First-principles data

OH-terminated m-HfO<sub>2</sub>(001) (7.6 bridging OH nm⁻²), surface Hf atom (bonded to 6 O, and to N of the adsorbate; 1.0 Å below the adsorbate-free surface's top heavy atom) beside reacted ZrCp(NMe2)3 (turned into C11H24N3Zr (with H from the slab, on Hf and O)), surface coverage 0.95 nm⁻² / r²SCAN on r²SCAN+rVV10 geometries (remark: other products may be lower) / ground-state Bader charge of Hf 2.65 e / Bader atomic charge q(Hf) in the core-hole final state, hole charge counted 2.77 e
monoclinic HfO2(010) between TiN(001) electrodes with 7.5 more O per nm², Hf atom (bonded to 6 O at 2.06 to 2.19 Å; 2.5 Å from the defect's centre; 3.0 Å into the monoclinic HfO2(010) from the electrode's outer plane) at C on O's site (1.0 Å outside the electrode's outer plane) in a stack / DFT-r2SCAN (remark: one small model of the interface; includes a wider rearrangement of the stack; atoms move off their sites) / ground-state Bader charge of Hf 2.66 e / increase in electron population on the core-hole atom from states within about 1 eV of the Fermi energy 0.19
Hf on Ta's site in amorphous Ta4N, mean over sites / DFT-r2SCAN (remark: a learned potential made the glass) / atoms-in-molecules (AIM) charge on Hf 1.11 e / Bader atomic volume of Hf 14.6 Å^3 / magnetic moment of Hf 0 μB / nearest-neighbor distance of Hf 2.15 Å
Ru(0001), with a full layer of H in fcc hollows, Hf atom (in C8H21HfO4; bonded to 4 O, and to 3 Ru of the surface) of reacted Hf(OEt)4 (turned into C8H21HfO4 (with H from the slab, on Ru)), coverage 0.63 per nm² / r²SCAN on r²SCAN+rVV10 geometries (remark: other products may be lower) / ground-state Bader charge of Hf 2.41 e / Bader atomic charge q(Hf) in the core-hole final state, hole charge counted 2.33 e / adsorbate Bader electron gain in the core-hole state (overstates charge transfer) 0.75